- BaAl$_{2}$Sb$_{2}$O$_{7}$ (space group R32), Va$_\text{O}$ center, 18f position, fractional coordinates -0.0, 0.59, 0.07, synthesis conditions most favouring the defect: r2SCAN with HSE06 band edges energy of defect formation with the Fermi level at the gap centre 2.44 eV
- YBiSe3 (space group P21/m), Se on Bi's site, in the growth that favours it most: r2SCAN+rVV10 with HSE06 band edges energy of defect formation with the Fermi level at the gap centre 1.64 eV
- luzonite-type InGa3P4 (space group P-43m), Er on In's site, in the growth that favours it most: r2SCAN with HSE06 band edges energy of defect formation with the Fermi level at the gap centre 2.16 eV
- InGeO3 (space group P-31m), N on O's site, in the growth that favours it most: r2SCAN with HSE06 band edges energy of defect formation with the Fermi level at the gap centre 2.72 eV
- β-vanadium pentoxide, Va$_\text{V}$ center, 2e (0.74, 0.25, 0.22), μ$_{i}$ from equilibrium with the host's decomposition phases: r2SCAN+rVV10 with HSE06 band edges energy of defect formation with the Fermi level at the gap centre 5.00 eV
- Sr7Zr(BO3)6 (space group R-3), Zr vacancy, in the growth that favours it most: r2SCAN with HSE06 band edges energy of defect formation with the Fermi level at the gap centre 1.19 eV
- Na$_{2}$UO$_{2}$(P$_{2}$O$_{7}$) (space group Pna2$_{1}$), Va$_\text{Na}$ center, 4a site (0.03, 0.02, 0), most favorable growth conditions for the defect: r2SCAN with HSE06 band edges (remark: further charges may be stable) energy of defect formation with the Fermi level at the gap centre 0.63 eV
- BiInSe$_{3}$ (space group R3m), Bi$_\text{In}$ center, in the growth environment that most promotes this defect: r2SCAN+rVV10 with HSE06 band edges (remark: further charges may be stable) energy of defect formation with the Fermi level at the gap centre 0.09 eV
- K$_{3}$AlP$_{2}$ (space group P$\bar{1}$), Si$_\text{P}$ center, 2i, frac. coords. 0.5 0.83 0.32, growth conditions minimizing the defect's E$_{form}$: r2SCAN+rVV10 with HSE06 band edges (remark: further charges may be stable) energy of defect formation with the Fermi level at the gap centre 0.86 eV
- BaSrZn$_{2}$O$_{2}$Se$_{2}$ (space group P3m1), Cr$_\text{Zn}$ center, position 1c, fractional coordinates 2/3, 1/3, 0.77, growth conditions minimizing the defect's E$_{f}$: r2SCAN with HSE06 band edges (remark: further charges may be stable) energy of defect formation with the Fermi level at the gap centre 1.96 eV
- SrAgP (space group P63/mmc), C on P's site, in the growth that favours it most: r2SCAN with HSE06 band edges energy of defect formation with the Fermi level at the gap centre 2.88 eV
- Ba5SnTe6 (space group C2/m), N on Te's site, site 4i at 0.26 0 0.74, in the growth that favours it most: r2SCAN+rVV10 with HSE06 band edges (remark: further charges may be stable) energy of defect formation with the Fermi level at the gap centre 4.08 eV
- Rb$_{2}$MoO$_{2}$F$_{4}$ (space group Ama2), O$_\text{F}$ center, 4b site (0.25, 0.02, 0.46), under growth conditions most favorable to the defect: r2SCAN with HSE06 band edges (remark: further charges may be stable) energy of defect formation with the Fermi level at the gap centre 1.39 eV
- CdZn$_{2}$S$_{3}$ (space group Cc), N$_\text{S}$ center, 4a site (0.11, 0.42, 0.37), most favorable growth conditions for the defect: r2SCAN with HSE06 band edges (remark: further charges may be stable) energy of defect formation with the Fermi level at the gap centre 2.32 eV
- paracelsian-type SrGa$_{2}$Si$_{2}$O$_{8}$, Va$_\text{Si}$ center, at (0.45, 0.7, 0.06), Wyckoff 4e, for the growth condition that minimizes the defect's E$_{f}$: r2SCAN with HSE06 band edges energy of defect formation with the Fermi level at the gap centre 6.08 eV
- cubic barium fluoride, K$_\text{Ba}$ center, in the growth environment that most promotes this defect: r2SCAN with HSE06 band edges (remark: further charges may be stable) energy of defect formation with the Fermi level at the gap centre -1.44 eV
- RbLaW$_{2}$O$_{8}$ (rubidium lanthanum tungstate) (space group C2/m), O$_\text{i}$ center, in the growth environment that most promotes this defect: r2SCAN with HSE06 band edges energy of defect formation with the Fermi level at the gap centre 2.32 eV
- Cu$_{4}$SnP$_{10}$ (space group R3m), H$_\text{i}$ center, in the growth environment that most promotes this defect: r2SCAN with HSE06 band edges energy of defect formation with the Fermi level at the gap centre 1.19 eV
- Cu2SnS3 (space group Cc), Mg on Cu's site, site 4a at 0.01 0.25 0.5, in the growth that favours it most: r2SCAN with HSE06 band edges (remark: further charges may be stable) energy of defect formation with the Fermi level at the gap centre 0.46 eV
- ordered GaSb$_{0.125}$As$_{0.875}$ (space group F$\bar{4}$3m), Mg$_\text{Ga}$ center, at (0.62, 0.62, 0.62), Wyckoff 16e, for the growth condition that minimizes the defect's E$_{f}$: r2SCAN with HSE06 band edges energy of defect formation with the Fermi level at the gap centre 0.37 eV
- Ca$_{2}$Ge$_{3}$O$_{8}$ (space group C2/m), O$_\text{i}$ center, in the growth environment that most promotes this defect: r2SCAN with HSE06 band edges energy of defect formation with the Fermi level at the gap centre 2.61 eV
- double perovskite Ba$_{2}$ScSbO$_{6}$, N$_\text{O}$ center, in the growth environment that most promotes this defect: r2SCAN with HSE06 band edges energy of defect formation with the Fermi level at the gap centre 2.43 eV
- La$_{4}$Bi$_{2}$S$_{9}$ (space group Pnma), Zr$_\text{La}$ center, Wyckoff position 4c at (0.05, 0.25, 0.24), growth conditions giving the defect its lowest formation energy: r2SCAN+rVV10 with HSE06 band edges energy of defect formation with the Fermi level at the gap centre 1.04 eV
- Cu$_{3}$VSe$_{4}$ (copper vanadium selenide) (space group P$\bar{4}$3m), Va$_\text{Se}$ center, in the growth environment that most promotes this defect: r2SCAN with HSE06 band edges (remark: further charges may be stable) energy of defect formation with the Fermi level at the gap centre 2.64 eV
- Li6NBr3 (space group Ibca), C on N's site, site 8a at 0 0 0, in the growth that favours it most: r2SCAN with HSE06 band edges energy of defect formation with the Fermi level at the gap centre 2.34 eV
- CaMg(AsO4)F (space group C2/c), O vacancy, site 8f at 0.18 0.44 0.92, in the growth that favours it most: r2SCAN with HSE06 band edges (remark: further charges may be stable) energy of defect formation with the Fermi level at the gap centre 0.67 eV
- β-CdP2 (space group P43212), P vacancy, site 8b at 0.02 0.02 0.63, in the growth that favours it most: r2SCAN with HSE06 band edges (remark: further charges may be stable) energy of defect formation with the Fermi level at the gap centre 2.07 eV
- AgCuAl$_{2}$S$_{4}$ (space group I$\bar{4}$2m), Cu$_\text{Ag}$ center, in the growth environment that most promotes this defect: r2SCAN with HSE06 band edges energy of defect formation with the Fermi level at the gap centre -0.09 eV
- K4Na2Si6O15 (space group C2/c), F on O's site, site 8f at 0.14 0.11 0.62, in the growth that favours it most: r2SCAN with HSE06 band edges energy of defect formation with the Fermi level at the gap centre -0.35 eV
- GeSi$_{2}$As$_{3}$ (space group C2/m), Te$_\text{As}$ center, 4i, frac. coords. 0.04 0 0.33, growth conditions minimizing the defect's E$_{form}$: r2SCAN+rVV10 with HSE06 band edges (remark: further charges may be stable) energy of defect formation with the Fermi level at the gap centre 0.64 eV
- HgCd$_{2}$S$_{3}$ (space group Cmc2$_{1}$), S$_\text{i}$ center, in the growth environment that most promotes this defect: r2SCAN+rVV10 with HSE06 band edges energy of defect formation with the Fermi level at the gap centre 1.33 eV
- K$_{2}$Mg$_{2}$AsP (space group P4mm), O$_\text{P}$ center, in the growth environment that most promotes this defect: r2SCAN+rVV10 with HSE06 band edges energy of defect formation with the Fermi level at the gap centre 1.80 eV